Crystal; Case; Method; Remark; Result
anatase-phase TiO₂ in which 4 Al and 4 Sb replace Ti atoms in a cell of 8 formula units; lowest-energy configuration found, relaxed to zero stress, space group P2/c; HSE06 on r2SCAN+rVV10 geometries; not checked against measurements; calculated electronic band gap 4.57 eV
isolated slab with 8 metal-atom layers built from bulk P21/c ZrO₂ in the (1̄01) orientation; H₂O coverage of 3 per 35 Å² on each side; r2SCAN+rVV10; "not checked against measurements; sensitive to the arrangement of H"; "magnitude of the vacuum-level step across the film 0.00 eV; ΔIP vs. bare film (bulk VBM reference, mean of both surfaces) -0.27 eV"